Simulation summary

At the HSE06+D3 level, N2O in Pnma (+2.25% shear strain between [001] and [100]) shows a calculated E$_g$ (direct) of 7.730 eV, a harmonic mean of the directional hole effective masses of 3.648 m₀, an E$_{strained}$ − E$_{unstrained}$ of 0.123 meV/atom and a τ of 0.079 GPa.
According to DFT-r2SCAN, Ga7P2As2Sb3 in R3m has an atomic volume of 25 Å³ per atom.
At the HSE06+BSE level, C$_6$H$_4$Br$_2$O$_2$S in Pc shows a lowest direct exciton binding energy of 1.564 eV and a n(589 nm) with excitonic effects of 1.949.
At the HSE12s level, In$_3$Pd$_4$ in R$\bar{3}$ shows a N(E) within ~0.4 eV of E$_F$ of 0.283 states/eV per atom.